{"formula": "Al (aluminum)", "sg": "Fm3̄m", "case": "constant hydrostatic P = −2 GPa, tension ∥ [111], other σij relaxed, σ and ε referenced to the state under P alone", "xc": "r2SCAN", "lateral strain in the [11̄0] direction at 1% elongation [%]": -0.3, "lateral strain in the [11̄0] direction at 2.5% elongation [%]": -0.6, "lateral strain in the [11̄0] direction at 5% elongation [%]": -1.2, "lateral strain in the [11̄0] direction at 7.5% elongation [%]": -1.6, "lateral strain in the [11̄0] direction at 10% elongation [%]": -2.0, "lateral strain in the [11̄0] direction at 12.5% elongation [%]": -2.3}
{"formula": "F-Si(100) surface (2×1, 1 F on each dimer atom)", "case": "etch step F2(g) → F (on a further Si and a further Si) + F (on the site's neighbour Si), with the surface's Si-Si parted (the first reaction of F2 near the Si-Si back bond of (*Si)2(*SiF)SiF; biaxially strained by +2%), computational cell spanning 1.23 nm² in the surface plane", "xc": "r²SCAN+rVV10", "shift in the cell's outward dipole moment in the adsorbed-product state, referenced to the surface before the step [e Å]": -0.02}
{"formula": "orthorhombic Hf0.5Zr0.5O2(100) on amorphous SiO2", "case": "O atom (bonded to 2 Zr at 2.02 to 2.11 Å and 1 Hf at 2.13 Å; 3.2 Å from the defect's centre; 1.9 Å into the orthorhombic Hf0.5Zr0.5O2 from the interface) at an O vacancy (charge -2; 0.3 Å into the orthorhombic Hf0.5Zr0.5O2 from the interface) in a stack", "xc": "PBEsol ΔSCF on HSE06 geometries", "remark": "atoms' shifts narrowly missed their lab check; one small model of the interface; the alloy is an ordered stand-in", "core-level O 1s binding-energy shift (relative to the mean line inside the orthorhombic Hf0.5Zr0.5O2 without the defect) [eV]": -0.51, "initial-state part of the O 1s shift (relative to the mean line inside the orthorhombic Hf0.5Zr0.5O2 without the defect) [eV]": -0.42, "final-state term of ΔEB(O 1s) relative to the mean EB inside defect-free orthorhombic Hf₀.₅Zr₀.₅O₂ [eV]": -0.09}
{"formula": "reaction IrCp(CO)2* → IrCp(CO)* + CO* on Ir(111)", "xc": "optB88-vdW//rev-vdW-DF2", "remark": "the same calculation in rev-vdW-DF2 missed its lab check", "activation barrier relative to the adsorbed reactant [eV]": 0.27, "ETS relative to the gas-phase reactant [eV]": -3.18}
{"formula": "the gas-phase protolysis WH2Cp2 + HI → WHCp2I + H2", "xc": "ωB97M-V//ωB97X-D3(BJ)", "remark": "this method missed its lab check on transition metals' reaction enthalpies", "298 K reaction enthalpy [kJ/mol]": -73.6, "reaction Gibbs free energy (T = 100 °C, p = 1 bar) [kJ/mol]": -63.6, "reaction Gibbs free energy (T = 200 °C, p = 1 bar) [kJ/mol]": -60.9, "reaction Gibbs free energy (T = 300 °C, p = 1 bar) [kJ/mol]": -58.3, "reaction Gibbs free energy (T = 400 °C, p = 1 bar) [kJ/mol]": -55.8}
{"formula": "GaN (gallium nitride)", "case": "gallium-on-nitrogen antisite defect (Ga_N), charge 0, spin 1, about C3v symmetry, nucleus: Ga with 3 N at 1.92 to 1.94 Å and 1 Ga at 2.30 Å, 2.3 Å from the atom with the most spin, mean of 3 alike", "xc": "HSE06", "remark": "the isotropic part lacks core polarization", "principal value of A(⁶⁹Ga) closest to zero [MHz]": 224, "⁶⁹Ga A-tensor eigenvalue of intermediate magnitude [MHz]": 224, "gallium-69 hyperfine parameter along the principal axis of strongest coupling [MHz]": 329}
{"formula": "low quartz (silica)", "case": "pair made of a carbon atom occupying an oxygen lattice site and a zirconium atom occupying a silicon lattice site (C_O–Zr_Si), net charge +2 e", "xc": "r2SCAN", "remark": "such values missed their lab check", "O 1s BE shift vs. the defect-free crystal in the initial-state approximation (single atom 3.4 Å from the defect centre, 3rd highest in value of 4 environments at this distance) [eV]": 1.91, "initial-state ΔEB(O 1s) w.r.t. perfect crystal (one atom at r = 3.4 Å from defect center, 2nd highest value of 4 site types at this r) [eV]": 2.91, "initial-state ΔEB(O 1s), defective minus perfect crystal, for a single atom 3.4 Å from the defect centre (highest signed value of 4 site types there) [eV]": 2.97, "Si 2p initial-state CLS (binding-energy scale, perfect-crystal reference) of one atom at a distance of 3.4 Å from the defect centre [eV]": 1.32, "Si 2p initial-state CLS (binding-energy scale, perfect-crystal reference) of one atom at a distance of 3.5 Å from the defect centre [eV]": 2.04, "O 1s initial-state CLS (binding-energy scale, perfect-crystal reference) of one atom at a distance of 3.8 Å from the defect centre [eV]": 1.88}
{"formula": "substitutional nitrogen impurity (N_O) in amorphous InGaZnO₄", "case": "where the removed O had bonds to Zn (1.97 Å), Ga (2.01 Å) and In (2.11 and 2.54 Å)", "xc": "HSE06", "remark": "a learned potential made the glass; not checked against measurements, and a related check on crystals missed; a single hole may be bound too weakly; one site in one model", "(+/0) donor level below the conduction band [eV]": 0.97, "(0/−) acceptor level below the conduction band [eV]": 0.74, "(+/0) donor level above the valence band [eV]": 1.52, "(0/−) acceptor level above the valence band [eV]": 1.74}
{"formula": "HfO₂:Al (Pca2₁, 6.25% cation-site substitution, 1.56% of O sites vacant for charge balance)", "case": "ε_biax = +1%, (111) film, one Hf₃₀Al₂O₆₃ SQS, monodomain, axes: 1 long, 3 along P (P = 0 in fluorite)", "xc": "r²SCAN+rVV10", "remark": "not checked against measurements", "stiffness tensor element c44 [GPa]": 80, "stiffness tensor element c55 [GPa]": 60, "stiffness tensor element c66 [GPa]": 105}
{"formula": "amorphous Si3N4 with 4.3 NH2 and 4.3 NH per nm²", "case": "surface N atom (bonded to 3 Si, and to Hf of the adsorbate; 1.5 Å below the adsorbate-free surface's top heavy atom) beside intact adsorbed HfF4, coverage 0.86 per nm²", "xc": "HSE06 ΔSCF on r²SCAN+rVV10 geometries", "remark": "its lab check passed, but had no case like this; one small patch, and a learned potential made the glass; the surface is metastable, as it has a lower form", "N 1s XPS binding energy referred to the vacuum level of the surface before adsorption and calibrated to a single measured peak [eV]": 401.96, "N 1s binding energy shift relative to the substrate peak [eV]": 0.89}
{"formula": "O impurity in the Σ27 (115)/[11̄0] symmetrical tilt grain boundary of fcc Cu", "case": "A = 1.00 nm² per solute", "xc": "RPBE", "remark": "only its sign in r2SCAN was checked against measurements", "change in ideal work of separation per segregant atom, Rice-Wang thermodynamic model, segregant remaining at its as-fractured site (negative if embrittling) [eV]": -1.29}
{"formula": "bond scission in Mo(HI)(NH)* to give Mo(NH)* and HI* on a β-Mo₂N(001) slab terminated by Mo and N atoms", "xc": "RPBE//rev-vdW-DF2", "remark": "this method puts whole depositions too far uphill; the program warned about an electronic state", "reaction energy for separately adsorbed reactants and products [eV]": 0.28}
{"formula": "cubic diamond (carbon)", "case": "substitutional nickel (Ni_C)", "xc": "r2SCAN", "remark": "this charge state isn't settled", "net atomic charge of Ni from Bader analysis, defect charge state 0 [e]": 0.64}
{"formula": "the gas-phase reaction CH3CCCCH → CH2CCCCH + H", "xc": "ωB97M-V//PBE0-D3(BJ)", "ΔH_298K of reaction [kJ/mol]": 367.3}
{"formula": "H₃O⁺-assisted cleavage of the Hf–N bond in Hf(OH)₃-NH₂ (a model cluster for the oxidized hafnium nitride surface) by HF in water", "case": "3 additional explicit water molecules, 1 M preassociated etchant, incoming ligand binds to the metal first", "xc": "r²SCAN-D4/SMD//B3LYP-D4", "remark": "this method missed its lab check; includes the metal's uptake of water; the metal may hold too few waters", "G(reactant complex) − G(separated reactants) at 25 °C [kJ/mol]": -167.9, "ΔG_TS1 relative to the sum of the isolated reactants (Hf–F bond making, T = 25 °C) [kJ/mol]": -129.1, "G(intermediate) − G(separated reactants) at 25 °C (bond intact, new non-aqua ligand on the metal) [kJ/mol]": -195.5, "G(TS2) − G(separated reactants) for the Hf–N bond-breaking step at 25 °C [kJ/mol]": -145.2, "Gibbs free energy of the product complex relative to the separated reactants at 25 °C [kJ/mol]": -209.1}
{"formula": "PF3 adsorbed on Ru/Si-terminated CsCl-type RuSi(110)", "xc": "r²SCAN+rVV10//rev-vdW-DF2", "remark": "the same calculation in rev-vdW-DF2 missed its lab check on binding energies", "ΔG_ads (harmonic approximation, 200 °C, 10 Pa) [eV]": -0.60, "ΔG_ads (harmonic approximation, 300 °C, 10 Pa) [eV]": -0.35, "ΔG_ads (harmonic approximation, 400 °C, 10 Pa) [eV]": -0.11}